With r2SCAN meta-GGA, we obtain for Fe5Pt(11-20) surface (R-3m, No. 166) (3.9 Å film) (remark: not the ground state) a density of states within about 0.2 eV of the Fermi level of 0.795 states/eV per atom and a largest spin moment on one atom of 3.258 μB.
Calculations on a cadmium-for-copper substitution (Cd_Cu) (next to 6 Hf and 3 Zn) in CuHfZn (P31m, No. 157) (1 in 9) with r2SCAN meta-GGA yield a density of states within about 0.4 eV of the Fermi level of 0.539 states/eV per atom.
Calculations on a zinc-for-germanium substitution (Zn_Ge) in rutile germanium oxide (1 in 16) with HSE06 hybrid DFT (remark: doubtful: it includes the strain energy of another functional's geometry) yield a substitution energy of 6.24 eV.
Calculations on a neutral oxygen vacancy (V_O) (site 2 of 3) in BaTiO3 (barium titanium oxide) (C2/m, No. 12) (30-atom cell) with PBEsol+DMFT yield a largest lasting moment of a d shell in the paramagnet of 0.737 μB and a largest instantaneous moment of a d shell of 1.260 μB.